{"formula": "MgCd2O3", "sg": "P-3m1", "case": "+1.5% biaxial strain in the (0001) plane", "xc": "N12", "total energy per atom referenced to zero strain [meV atom⁻¹]": 3.484, "mean in-plane normal stress in the tension-positive convention [GPa]": 3.390}
{"formula": "In5P4Sb", "sg": "Cm", "case": "+2% uniaxial strain along [100]", "xc": "r2SCAN", "total energy per atom referenced to zero strain [meV atom⁻¹]": 3.310, "uniaxial normal stress (compression negative) [GPa]": 1.934}
{"formula": "β-cristobalite-type GeO2", "sg": "I-42d", "case": "-1.2% uniaxial strain along [001]", "xc": "r2SCAN-L", "total energy per atom referenced to zero strain [meV atom⁻¹]": 0.180, "uniaxial normal stress (compression negative) [GPa]": -0.319}
{"formula": "V2In", "sg": "I4/mmm", "case": "-1% biaxial strain in the (001) plane", "xc": "PET-MAD-S 1.6 (machine-learned potential)", "total energy per atom referenced to zero strain [meV atom⁻¹]": 1.960, "mean in-plane normal stress in the tension-positive convention [GPa]": -1.990}
{"formula": "La3CuSnSe7", "sg": "P63", "case": "-3% uniaxial strain along [11-20]", "xc": "PET-MAD-S 1.6+D3(BJ) (machine-learned potential)", "remark": "doubtful", "total energy per atom referenced to zero strain [meV atom⁻¹]": 3.918, "uniaxial normal stress (compression negative) [GPa]": -1.557}
{"formula": "YSeI", "sg": "Pmmn", "case": "-2% biaxial strain in the (001) plane", "xc": "rVV10", "total energy per atom referenced to zero strain [meV atom⁻¹]": 7.088, "mean in-plane normal stress in the tension-positive convention [GPa]": -1.614}
{"formula": "Sn6SiO8", "sg": "F-43m", "case": "+2.25% shear strain between [110] and [001]", "xc": "PBEsol", "total energy per atom referenced to zero strain [meV atom⁻¹]": 0.790, "τ [GPa]": 0.626}
{"formula": "GeSi6C", "sg": "R3m", "case": "+2.4% uniaxial strain along [1-100]", "xc": "HSEsol", "total energy per atom referenced to zero strain [meV atom⁻¹]": 5.337, "uniaxial normal stress (compression negative) [GPa]": 4.017}
{"formula": "1T-hafnium(IV) sulfide", "sg": "P-3m1", "case": "+1.5% biaxial strain in the (0001) plane, other dimensions held", "xc": "rev-vdW-DF2", "total energy per atom referenced to zero strain [meV atom⁻¹]": 4.875, "mean in-plane normal stress in the tension-positive convention [GPa]": 2.377}
{"formula": "ScAl2N3", "sg": "P-6m2", "case": "-1.5% uniaxial strain along [1-100]", "xc": "PBEsol", "total energy per atom referenced to zero strain [meV atom⁻¹]": 1.207, "uniaxial normal stress (compression negative) [GPa]": -2.223}
{"formula": "Zn2TeSe", "sg": "Cm", "case": "+1.6% biaxial strain in the (001) plane", "xc": "MACE-MPA-0 (machine-learned potential)", "total energy per atom referenced to zero strain [meV atom⁻¹]": 1.342, "mean in-plane normal stress in the tension-positive convention [GPa]": 0.418}
{"formula": "ScMo5", "sg": "C2/m", "case": "-1.5% biaxial strain in the (001) plane", "xc": "SevenNet-0 (machine-learned potential)", "total energy per atom referenced to zero strain [meV atom⁻¹]": 2.338, "mean in-plane normal stress in the tension-positive convention [GPa]": -1.341}
{"formula": "TiPtHg", "sg": "P4/nmm", "case": "+2.4% shear strain between [100] and [001]", "xc": "MACE-MPA-0 (machine-learned potential)", "total energy per atom referenced to zero strain [meV atom⁻¹]": 1.306, "τ [GPa]": 0.956}
{"formula": "MgCdZn2O4", "sg": "I-4m2", "case": "+3% biaxial strain in the (001) plane, other dimensions held", "xc": "LDA", "total energy per atom referenced to zero strain [meV atom⁻¹]": 21.64, "mean in-plane normal stress in the tension-positive convention [GPa]": 10.43}
{"formula": "BaSrAsI", "sg": "R3m", "case": "-1.6% biaxial strain in the (11-20) plane", "xc": "PBEsol", "total energy per atom referenced to zero strain [meV atom⁻¹]": 3.613, "mean in-plane normal stress in the tension-positive convention [GPa]": -0.920}
{"formula": "La2CrMoO8", "sg": "C2", "case": "+3% uniaxial strain along [001], other dimensions held", "xc": "r2SCAN", "remark": "doubtful", "total energy per atom referenced to zero strain [meV atom⁻¹]": 7.230, "uniaxial normal stress (compression negative) [GPa]": 5.541}